DFT results

Na2MgRh2O6 (C2/m) by DFT (r2SCAN) => states at the Fermi level per eV per atom of its element (Rh 4d) 0.53, states at the Fermi level per eV per atom of its element (O 2p) 0.14
AcMgHgH (P4/nmm) by DFT (r2SCAN) => states at the Fermi level per eV per atom of its element (Ac 6d) 0.92, states at the Fermi level per eV per atom of its element (Ac 5f) 0.18, states at the Fermi level per eV per atom of its element (Hg 5d) 0.015, states at the Fermi level per eV per atom of its element (H 1s) 0.036